DFT results

Calculations on the (100) magnesium metagermanate surface (C2/m) (12.4 Å slab) with rigid-ion Morse (force field) yield a surface formation energy of 0.71 J m-2.
With DFT (PBEsol), we obtain for the (110) MnCoNi2B2 surface (Fmm2) (3.6 Å slab) a surface formation energy of 2.76 J m-2.
With PET-MAD-S 1.6 (machine-learned potential), we obtain for the (001) HfPdSi surface (Pnma) (15.2 Å slab) a surface formation energy of 2.54 J m-2.
With DFT (PBEsol), we obtain for the (11-20) surface of Cu2InAlO4 (R-3m) (7.7 Å film) a surface formation energy of 0.88 J m-2.
With spline MEAM (force field), we obtain for the (11-20) surface of Ti (P6/mmm) (4.5 Å film) a surface formation energy of 1.54 J m-2. Experimentally, Ti (phase not stated) has a mean surface energy of 1.69 J/m² (at the melting point).
With DFT (PBEsol), we obtain for the (010) monoclinic lithium zirconium oxide surface (4.5 Å slab) (remark: doubtful: it includes the strain energy of another functional's geometry) a surface formation energy of 2.83 J m-2.
With DFT (PBE), we obtain for the (11-20) Ge2SiC surface (P3m1) (9.0 Å slab) a surface formation energy of 0.58 J m-2.
Calculations on the (100) surface of LaNiZnSi (Cmmm) (10.4 Å film) with DFT (PBEsol) (remark: doubtful: it includes the strain energy of another functional's geometry) yield a surface formation energy of 1.48 J m-2.
With r2SCAN+rVV10, we obtain for the (11-20) CdHg2SeTe2 surface (P3m1) (6.9 Å slab) (remark: doubtful: it includes the strain energy of another functional's geometry) a surface formation energy of 0.31 J m-2.
With PW91, we obtain for the (110) RuNi surface (P4/mmm) (16.5 Å slab) (remark: doubtful: it includes the strain energy of another functional's geometry) a surface formation energy of 2.49 J m-2.
With PET-OMat-S (machine-learned potential), we obtain for the (001) iron trigallide surface (P42/mnm) (16.4 Å slab) a surface formation energy of 1.51 J m-2.
Calculations on the (10-10) surface of Ta2NbN3 (P-62c) (9.1 Å film) with DFT (r2SCAN) (remark: doubtful: it includes the strain energy of another functional's geometry) yield a surface formation energy of 3.27 J m-2.
Calculations on the (010) gamma-aluminum trihydride surface (11.0 Å slab) with PET-OMAD-S (machine-learned potential) yield a surface formation energy of 0.50 J m-2.
Calculations on the (001) CoWP surface (Pnma) (10.0 Å slab) with DFT (r2SCAN) (remark: doubtful: it includes the strain energy of another functional's geometry) yield a surface formation energy of 2.53 J m-2.
Calculations on the (10-10) surface of wurtzite ZnSe (P63mc) (3.4 Å film) with PET-OMat-S (machine-learned potential) yield a surface formation energy of 0.22 J m-2. In experiments on ZnSe (F-43m), the surface energy is 0.6 J/m² ((110) face, fracture energy, fracture experiments).
With rigid-ion Morse (force field), we obtain for the (100) lithium calcium orthosilicate surface (I-42m) (5.0 Å slab) a surface formation energy of 1.19 J m-2.
With PET-OMat-S (machine-learned potential), we obtain for the (100) surface of IrO2 (P42/mnm) (9.1 Å film) a surface formation energy of 1.80 J m-2.
Calculations on the (100) In5P2As2Sb surface (I-4m2) (6.5 Å slab) with MACE-MPA-0+D3(BJ) (machine-learned potential) yield a surface formation energy of 0.67 J m-2.
Calculations on the (001) platinum surface (7.9 Å slab) with EAM (force field) yield a surface formation energy of 2.18 J m-2. Experimentally, Pt (Fm-3m) has a mean surface energy of 2.28 J/m² (polycrystal).
With PW91, we obtain for the (110) HfTiC2 surface (P4/mmm) (6.7 Å slab) (remark: doubtful: it includes the strain energy of another functional's geometry) a surface formation energy of 1.60 J m-2.
With DFT (PBE), we obtain for the (11-20) Na3ClI2 surface (P-3m1) (8.8 Å slab) a surface formation energy of 0.18 J m-2.
With DFT (PBEsol), we obtain for the (0001) hcp gold surface (9.6 Å slab) (remark: doubtful: the k-mesh, or the interpolation on it, may be too coarse) a surface formation energy of 1.00 J m-2. In experiments on Au (Fm-3m), the mean surface energy is 1.4 J/m² (solid-vapor).
With DFT (PBEsol), we obtain for the (11-20) CSi3 surface (P3m1) (10.1 Å slab) a surface formation energy of 0.63 J m-2.
With r2SCAN+D3(BJ), we obtain for the (001) Li9Al4 surface (C2/m) (15.5 Å slab) (remark: doubtful: it includes the strain energy of another functional's geometry) a surface formation energy of 0.87 J m-2.
With DFT (PBEsol), we obtain for the (10-10) ZrTaN2 surface (P-3m1) (5.2 Å slab) a surface formation energy of 1.87 J m-2.
Calculations on the (100) PtPdSi surface (I-4m2) (8.2 Å slab) with PW91 (remark: doubtful: it includes the strain energy of another functional's geometry) yield a surface formation energy of 1.31 J m-2.
Calculations on the (110) surface of SrCd (Pm-3m) (11.2 Å film) with DFT (r2SCAN) yield a surface formation energy of 0.57 J m-2.
Calculations on the (10-10) surface of CuH (P63mc) (12.2 Å film) with DFT (PBEsol) yield a surface formation energy of 0.58 J m-2.
With SevenNet-l3i5 (machine-learned potential), we obtain for the (001) sodalite-type magnesium monoxide surface (3.8 Å slab) a surface formation energy of 2.26 J m-2. In the lab, MgO (Fm-3m) shows a surface energy of 1.2 J/m² ((001) face, extrapolated to 0 K).
Calculations on the (110) surface of beta-Sn (I41/amd) (10.5 Å film) with DFT (LDA) yield a surface formation energy of 0.68 J m-2. In experiments on Sn (I41/amd), the mean surface energy is 0.685 J/m² (in Sn vapour, wire stretching).
Calculations on the (11-20) MgZnTe2 surface (R3m) (6.6 Å slab) with DFT (LDA) (remark: doubtful: it includes the strain energy of another functional's geometry) yield a surface formation energy of 0.42 J m-2.
Calculations on the (11-20) Si3CGe2 surface (P3m1) (9.1 Å slab) with DFT (PBEsol) yield a surface formation energy of 0.61 J m-2.